Computed values

GeSiO4 (P2) | PBE (remark: doubtful) | direction-averaged hole mass m_h (harmonic mean) 5.601 mₑ
Ga5AlAs6 (Cm, No. 8) | PBE+D3 | direction-averaged hole mass m_h (harmonic mean) 0.087 mₑ
Y3TaO7 (Cmcm, No. 63) | PBE | direction-averaged hole mass m_h (harmonic mean) 1.753 mₑ
Y2HfTiO7 (Cm), +0.5% biaxial strain in the (100) plane | PBE | direction-averaged hole mass m_h (harmonic mean) 1.534 mₑ
cubic TiO2 (Fm-3m, No. 225) | LDA | direction-averaged hole mass m_h (harmonic mean) 0.577 mₑ [expt.: TiO2 (anatase, I41/amd): hole mass = 0.8 m_e (298 K)]
SnCdSe2, ultrathin sheet | vdW-DF-cx | direction-averaged hole mass m_h (harmonic mean) 0.731 mₑ
GeSnS2Se2, ultrathin sheet | LDA | direction-averaged hole mass m_h (harmonic mean) 0.434 mₑ
ordered Ge0.4375Si0.5625 (Pm, No. 6), +2.4% (010) biaxial strain | PBEsol (remark: doubtful: the gap is so narrow that the bands may be inverted) | direction-averaged hole mass m_h (harmonic mean) 0.140 mₑ
ScLuO3 (P-3m1) | mBJ | direction-averaged hole mass m_h (harmonic mean) 1.270 mₑ
BaAl2ZrO6 (I-42m, No. 121) | PBEsol | direction-averaged hole mass m_h (harmonic mean) 0.976 mₑ
ordered Ge0.5Si2.5N4 (Pm, No. 6), -1.5% (001) biaxial strain | PBEsol | direction-averaged hole mass m_h (harmonic mean) 1.150 mₑ | E_strained − E_unstrained 6.950 meV per atom | mean in-plane normal stress in the tension-positive convention -6.847 GPa
Sc5GaN6 (C2/m, No. 12) | PBE (remark: doubtful: the gap is so narrow that the bands may be inverted) | direction-averaged hole mass m_h (harmonic mean) 0.361 mₑ